Cu₄Pd₄Ba₃ (I4̄3m) / r²SCAN / Ba 5d contribution to N(E_F) in states per eV per Ba atom 0.14 / Pd 4d contribution to N(E_F) in states per eV per Pd atom 0.042 / Cu 3d contribution to N(E_F) in states per eV per Cu atom 0.028
Au₆Zr₅Sc (Cm) / r²SCAN / Sc 3d contribution to N(E_F) in states per eV per Sc atom 0.53 / Zr 4d contribution to N(E_F) in states per eV per Zr atom 0.89 / Au 5d contribution to N(E_F) in states per eV per Au atom 0.093
Cu₅K₂Te₅ (Cmcm) / r2SCAN+rVV10 / Cu 3d contribution to N(E_F) in states per eV per Cu atom 0.12 / Te 5s contribution to N(E_F) in states per eV per Te atom 0.004 / Te 5p contribution to N(E_F) in states per eV per Te atom 0.30
Fe₁₇Pr₂N₃ (R3̄m) / r²SCAN / Pr 5d contribution to N(E_F) in states per eV per Pr atom 0.23 / Fe 3d contribution to N(E_F) in states per eV per Fe atom 0.29 / N 2p contribution to N(E_F) in states per eV per N atom 0.21
CrW₄V₃ (P4/mmm) / r²SCAN / V 3d contribution to N(E_F) in states per eV per V atom 0.53 / W 5d contribution to N(E_F) in states per eV per W atom 0.33 / Cr 3d contribution to N(E_F) in states per eV per Cr atom 0.36
Sn₃Ni₄Sr₂Ge (P4̄m2) / r²SCAN / Sr 4d contribution to N(E_F) in states per eV per Sr atom 0.43 / Ni 3d contribution to N(E_F) in states per eV per Ni atom 0.60 / Sn 5s contribution to N(E_F) in states per eV per Sn atom 0.040 / Sn 5p contribution to N(E_F) in states per eV per Sn atom 0.48 / Ge 4s contribution to N(E_F) in states per eV per Ge atom 0.038 / Ge 4p contribution to N(E_F) in states per eV per Ge atom 0.38
Sr2Ir5Ge4 (Fmmm) / r²SCAN / Sr 4d contribution to N(E_F) in states per eV per Sr atom 0.27 / Ir 5d contribution to N(E_F) in states per eV per Ir atom 0.38 / Ge 4s contribution to N(E_F) in states per eV per Ge atom 0.055 / Ge 4p contribution to N(E_F) in states per eV per Ge atom 0.24
HfMg₅Sc₄ (P4/mmm) / r²SCAN / Sc 3d contribution to N(E_F) in states per eV per Sc atom 1.43 / Hf 5d contribution to N(E_F) in states per eV per Hf atom 1.32